| compound | space group | system | method | remark | result |
|---|---|---|---|---|---|
| dissociation of adsorbed CH<sub>3</sub>CH(CH<sub>2</sub>)NC(CH<sub>2</sub>)NCH(CH<sub>3</sub>)CH<sub>3</sub> into adsorbed CH<sub>3</sub>CH(CH<sub>3</sub>)NC(CH<sub>2</sub>)NCH(CH<sub>2</sub>)CH<sub>2</sub> and H on Ni/Si-terminated NiSi(010) (b < a < c setting) | - | - | rev-vdW-DF2 | this method missed its lab check; the surface itself rearranges | forward barrier E<sub>a</sub>,fwd, referenced to the adsorbed reactant 1.05 eV |
| the product complex of the gas-phase protolysis Rh(C2H4)2(acac) + N2H4 → Rh(NH2NH)(C2H4)2 + Hacac | - | singlet; Hacac: acetylacetone (enol), acac: acetylacetonate | ωB97X-D3(BJ) | - | entropy relative to the separated reactants at 298 K and 1 bar -152.1 J/(mol K); bond length d_O–H of the additional bond between the two reacting species 1.61 angstrom; Mayer bond order of the additional O–H bond between the two reactants 0.16; total Hirshfeld charge of the reactant 1 fragment -0.11 e |
| amorphous La2Si2O7 | - | reaction Si-O + NH3 → Si-NH2 + H-O of one molecule with one Si-O bond, at one 1.62 Å bond picked for a low transition state, with the attacked Si bonded to 4 O, and the leaving O to 1 Si and 2 La at angles of 85° and 125° to the bond | r2SCAN on r2SCAN+rVV10 geometries | the same calculation in r2SCAN+rVV10 missed its lab check on reaction energies; a learned potential made the glass; other bonds change too; the search is unsure in glasses with a metal | energy change on reaction, starting from the free gas and the gas-free glass (negative when favoured) 0.19 eV |
| cobalt (Co) | Fm-3m | in tension along [110], other stresses relaxed | DFT (r2SCAN) | past the first instability in PBEsol | true stress in tension at 6.2% strain 10.8 GPa; true stress in tension at 6.9% strain 10.9 GPa; true stress in tension at 7.5% strain 10.8 GPa |
| Si(111), with one OH on each top Si atom, after replacing 2.6 OH per nm² by Cl | - | removal of one surface atom as SiCl(g), 1.15 nm² cell | RPBE//r2SCAN+rVV10 | not checked against measurements; an upper bound | ΔE<sub>removal</sub> at the most favorable site found, with any ligands drawn from the surface 4.99 eV |
| interstitial Mn inside the layer in free-standing monolayer 2H-MoSe2 | - | - | hybrid DFT (HSE06) | the same atoms are lower as another defect; may be a broken-symmetry spin state; such sites, shapes and spins missed their lab check | net spin polarization N_↑ − N_↓ in the +1 charge state 2 μ_B; net spin polarization N_↑ − N_↓ in the -1 charge state 2 μ_B |
| CF2 adsorbed on Ge(110), with one H on each top Ge atom | - | coverage 0.74 per nm², reacted: CHF2 (with H from the surface, on Ge) | HSE06-D3//r2SCAN+rVV10 | not checked against measurements; other products may be lower | reaction energy for chemisorption from the gas, with reaction at the surface (negative = exothermic) -2.66 eV |
| Si<sub>2</sub>N<sub>2</sub>O/Si(001) interface | - | N atom (bonded to 3 Si at 1.74 to 1.80 Å; 1.5 Å from the defect's centre; 4.6 Å into the amorphous Si2N2O from the interface) at an N vacancy (charge +1; 4.6 Å into the amorphous Si2N2O from the interface) in a stack | HSE06 ΔSCF | atoms' shifts narrowly missed their lab check; one small model of the interface | E<sub>B</sub>(N 1s, with defect) − E<sub>B</sub>(N 1s, same atom without defect) 1.13 eV |
| an adatom of Sn on free-standing monolayer 1T-PtSe2 | - | - | hybrid DFT (HSE06) | such sites, shapes and spins missed their lab check | net spin polarization N_↑ − N_↓ in the +2 charge state 0.0 μ_B; nearest-neighbor distance of the Sn atom (to Se) in the +2 charge state 2.80 angstrom; height of tin above the surface atomic plane of the 2D layer (charge state +2) 1.83 angstrom; Bader charge of the Sn atom in charge state +2 1.09 e; net spin polarization N_↑ − N_↓ in the +1 charge state 1 μ_B; nearest-neighbor distance of the Sn atom (to Se) in the +1 charge state 2.71 angstrom |
| amorphous In-Ga-Zn oxide (In:Ga:Zn = 2:1:1) | - | Zn atom (neighbours O at 1.87, 1.87 and 1.99 Å; nearest metal Zn at 2.86 Å; 2.24 Å from the defect) at an O vacancy (charge +2; the missing O was bonded to 1 In, 2 Ga and 1 Zn; nearest metals In at 1.9 Å, Ga at 2.2 Å, Zn at 2.2 Å, Ga at 2.3 Å and Zn at 2.9 Å) | r2SCAN ΔSCF | not checked against measurements; a learned potential made the glass; without the cell's charged background, about 0.2 eV higher per unit of positive charge | Zn 2p BE shift vs. mean Zn BE of the defect-free film 0.99 eV |
| oxygen vacancy near the interface between Al<sub>2</sub>O<sub>3</sub> and Ga-terminated GaAs(001) | - | 4.7 Å into the amorphous Al2O3 from interface 2, the lower cation-terminated (001) face of GaAs against Al2O3, at a site bonded to 4 Al, Fermi level at the VBM of GaAs, against O2 molecules | hybrid DFT (HSE06) | one site in one model; not checked against measurements | E<sub>f</sub> (q = +1) 5.70 eV; E<sub>f</sub> (q = 0) 6.63 eV |
| gas-phase conversion of SiHFI<sub>2</sub> to SiF<sub>2</sub>I<sub>2</sub> via protonolysis by HF with release of H<sub>2</sub> | - | - | PBE0-D3(BJ)//ωB97X-D3(BJ) | - | reaction enthalpy ΔH<sub>r</sub> (298 K) -119.5 kJ mol⁻¹ |
| wurtzite beryllium oxide | P6<sub>3</sub>mc | F<sub>i</sub> diffusion, path: the lowest for long-range travel, charge +1 | hybrid DFT (HSE06) | a rival form or path lies close; not checked against measurements | lowest principal value of the elastic dipole difference, saddle point minus orientation-averaged ground state (positive = expansive) -9.1 eV; intermediate principal component of the activation elastic dipole, saddle point minus orientation-averaged ground state (positive if it expands the crystal) 1.3 eV; maximum eigenvalue of the elastic dipole difference P<sub>saddle</sub> − ⟨P<sub>gs</sub>⟩, with ⟨ ⟩ the average over orientations (positive = expansive) 6.1 eV |
| the reaction HCOOH* → COOH* + H* on Ru(0001) precovered with 1.3 dmpd per nm² | - | 1.59 nm² cell, dmpd: 2,4-dimethylpentadienyl | harmonic transition-state theory on optB88-vdW//rev-vdW-DF2 | the same calculation in rev-vdW-DF2 missed its lab check on clean surfaces' barriers; the saddle has no imaginary mode on a rigid slab; any barrier to entering the layer is left out | log10 of the reactive sticking coefficient at 300 °C, neglecting site blocking by the layer -0.1 |
| aluminum nitride (AlN) | - | nearest-neighbor Hf<sub>Al</sub>–B<sub>Al</sub> pair, charge -1, atom: N with 1 B at 1.67 Å, 2 Al at 1.89 Å and 1 Hf at 2.07 Å, 1.7 Å from the defect | DFT (r2SCAN) | the ground state's spin is unsure | QTAIM atomic charge of N in the ground state -2.12 e; Bader charge difference Δq of N (defective minus pristine crystal) 0.28 e |
| the gas-phase oxygen transfer Pt(CH2CHCH2)2 + N2O → PtO(CH2CHCH2)2 + N2 | - | - | r2SCAN-D4//ωB97X-D3(BJ) | the same calculation in ωB97M-V missed its lab check on activation energies; a far lower saddle may exist | enthalpy of the singlet transition state relative to the separated reactants at 298 K 184.1 kJ mol⁻¹ |
| hafnium silicate (HfSiO<sub>4</sub>) | I4<sub>1</sub>/amd | nearest-neighbor Vac<sub>O</sub>–Ti<sub>Hf</sub> pair, charge +1, spin 1/2, about Cs symmetry, nucleus: O with 1 Si at 1.62 Å, 1 Hf at 2.09 Å and 1 Ti at 2.16 Å, 2.16 Å from the atom with the most spin, mean of 2 alike | DD-PBE0 on HSE06 geometries | - | a<sub>iso</sub>(¹⁷O) 1.33 MHz; anisotropic ¹⁷O hyperfine coupling constant b (A∥ = a + 2b) -1.59 MHz; Voronoi atomic spin population ρ 0.008 electrons |
| interstitial H in amorphous In-W oxide (In:W = 5:1) | - | 165-atom sample no. 3 | HISS + transition-state theory with r2SCAN prefactors | a learned potential made the glass; the activation energy is too high, to judge by measurements on In-Ga-Zn oxides | log10 D<sub>eff</sub> [cm²/s] (T = 100 °C, E<sub>F</sub> = CBM, trapping at q = -1) -23.3; log10 D<sub>eff</sub> [cm²/s] (T = 200 °C, E<sub>F</sub> = CBM, trapping at q = -1) -18.5; log10 D<sub>eff</sub> [cm²/s] (T = 300 °C, E<sub>F</sub> = CBM, trapping at q = -1) -15.4; log10 D<sub>eff</sub> [cm²/s] (T = 400 °C, E<sub>F</sub> = CBM, trapping at q = -1) -13.2 |
| Ir(111), with a quarter layer of O in fcc hollows (2×2) | - | N atom (bonded to 2 H and C, and to Ir of the surface; donating 2 H bonds to O) of intact adsorbed tBuNH2, coverage 0.98 per nm² | RPBE ΔSCF on r2SCAN+rVV10 geometries | not checked against measurements | core-level N 1s binding-energy shift (relative to N bonded to 2 H and C in gaseous tBuNH2, after adding the adsorbate-free surface's work function) 0.32 eV |
| baddeleyite-type hafnium oxide | - | nearest-neighbor Vac<sub>O</sub>–Sc<sub>Hf</sub> pair, in its lowest form at each charge | DD-r2SCAN | not checked against measurements | Ω<sub>rel</sub> at q = 0 -1.1 Å3 |
| tantalum carbide (TaC) | Fm-3m | S<sub>i</sub> defect, S takes a site of C and pushes that atom out, under 1 bar of S2, if no compound forms | RPBE on rescaled r2SCAN geometries | not checked against measurements; the small cell strains the interstitial, raising its energy | log10 of the equilibrium concentration of dissolved S in atoms per host atom at 100 °C -93.5; log10 of the equilibrium concentration of dissolved S in atoms per host atom at 400 °C -53.8; log10 of the equilibrium concentration of dissolved S in atoms per host atom at 800 °C -35.3 |
| copper dialuminide (CuAl<sub>2</sub>) | I4/mcm | randomly distributed Zr_Al substitutional defects, 2.9 per 100 lattice sites, or 4% of the Al sites | r2SCAN on PBEsol geometries | many defects may have changed form on relaxing | electronic density of states at the Fermi energy, N(E<sub>F</sub>) 0.32 states/(eV atom) |
| the aqueous conversion of [Cu(CN)2(H2O)]⁻ (T-shaped, singlet, ligand bound by 2 C) to [Cu(CN)2(H2O)2]⁻ (seesaw, singlet, ligand bound by 2 C) | - | balanced by liquid water; ligand, in any protonation state: cyanide | r2SCAN-D4/SMD//B3LYP-D4 with no outer waters | not checked against measurements | standard free energy change ΔG° at 25 °C 7.2 kJ mol⁻¹ |
| 3C-SiC | F-43m | N on C's site next to a vacancy of Si, in its lowest form at each charge | hybrid DFT (HSE06) | the spin is unsure; not checked against measurements | E(0/−) - E<sub>VBM</sub> 1.58 eV; rate of change with pressure of E<sub>T</sub> − E<sub>V</sub> for the (0/-1) level -6 meV/GPa; pressure coefficient of the (0/-1) transition level relative to the conduction band, as depth below the CBM 4 meV/GPa |
| N-for-O substitution in amorphous Ga-Zn oxide with 1 Ga to every 2 Zn | - | at an O site originally bonded to Ga at 1.77 Å, Zn at 1.90 Å, Zn at 1.96 Å | DFT (r2SCAN) | a learned potential made the glass; not checked against measurements, and a related check on crystals missed; one site in one model | E(+/−) - E<sub>VBM</sub> 0.93 eV |
| AlHF<sub>2</sub>(ads) → AlHF(ads) + F(ads) on Al-terminated Ni<sub>2</sub>Al<sub>3</sub>(10-11) | - | - | rev-vdW-DF2 | this method missed its lab check | forward barrier E<sub>a</sub>,fwd, referenced to the adsorbed reactant 0.55 eV; transition-state energy relative to the gas-phase reactant -1.79 eV |
| copper (Cu) | Fm-3m | atomic silicon adsorbed on the (111) surface, unreconstructed, with the B step (close-packed, with a triangular microfacet), on the vicinal (332) surface with terraces 11.7 Å wide, one Si per 7.6 Å of step, with Si in the terrace's middle, in an hcp hollow, bonded to 3 Cu of the terrace | DFT-PBEsol | - | height h above the ideal (unrelaxed) terrace 1.66 angstrom; nearest Si–Cu separation 2.26 angstrom |
| gas-phase dissociation Ti(vinyl)(NMe2)3⁺ (rearranged) → Ti(NMe2)3 + C2H3⁺ | - | - | ωB97M-V//ωB97X-D3(BJ) | not checked against measurements | D(0 K) 4.47 eV |
| amorphous InGaZnO_x (In/Ga/Zn molar ratio 4/2/3) | - | O atom (bonded to 1 In, 2 Ga and 1 Zn; 3.40 Å from the defect) at an O vacancy holding one H (charge -1; as H on metal; the missing O was bonded to 2 In and 1 Ga; nearest metals In at 1.8 Å, In at 1.8 Å, Ga at 2.1 Å, In at 3.1 Å and Ga at 3.2 Å) | DFT (r2SCAN) | such values missed their lab check; a learned potential made the glass; it may ionize in a larger cell; metals trap two of the electrons, and in HSE06 such forms are almost never as stable as charge +1 | ¹⁷O quadrupole coupling C_Q (eQV_zz/h) 2.01 MHz; asymmetry parameter η of the electric field gradient tensor 0.78 |
| intact Si-O bond near the HfO<sub>2</sub>/SiO<sub>2</sub>/Si(110) interface | - | 1.0 Å into the amorphous SiO2 from interface 1, the upper (110) face of Si against SiO2, total charge 0, reaction: among the atoms of Si-O + H2, a step that breaks H-H and forms O-H and Si-H | HISS | one path at one site in one model; a more direct path may be much lower; may include a change elsewhere in the stack; not checked against measurements | reverse energy barrier 0.58 eV |
| hydroxylated α-Al<sub>2</sub>O<sub>3</sub>(0001) (15.3 bridging OH/nm²) | - | C atom (in a molecule with no bond to the surface; bonded to N and 2 C; C-N 1.36 Å, C-C 1.40 to 1.41 Å) of intact adsorbed benzotriazole, coverage 0.73 per nm² | HSE06 ΔSCF on r2SCAN+rVV10 geometries | not checked against measurements | core-level C 1s binding-energy shift (relative to C bonded to N and 2 C in gaseous benzotriazole, 1.36, 1.39 and 1.41 Å from its heavy neighbours) -1.34 eV |
| otherwise clean InSb(110) | - | reaction H* + H* → H2(g) (recombinative desorption) at two bonded surface atoms (In-H and Sb-H), 1.80 nm² cell | HSE06-D3(BJ)//r2SCAN+rVV10 | not checked against measurements | reaction energy including product desorption -0.25 eV; reaction energy to the adsorbed products, before desorption -0.35 eV; E<sub>des</sub> of the gaseous product 0.10 eV |